## Ti–Br pair (neutral atoms, isolated), CM-frame energies, classical scattering off the repulsive wall of the lowest electronic state found
scalar-relativistic LDA results
remark: not checked against measurements
momentum-transfer cross section at 100 eV: 3.96 Å²
momentum-transfer cross section at 300 eV: 2.40 Å²
momentum-transfer cross section at 1000 eV: 1.20 Å²
momentum-transfer cross section at 3000 eV: 0.593 Å²

## As–Hg pair (neutral atoms, isolated), CM-frame energies, classical scattering off the repulsive wall of the lowest electronic state found
scalar-relativistic ωB97M-V results
remark: not checked against measurements
momentum-transfer cross section at 100 eV: 4.90 Å²
momentum-transfer cross section at 300 eV: 3.21 Å²
momentum-transfer cross section at 1000 eV: 1.83 Å²
momentum-transfer cross section at 3000 eV: 1.01 Å²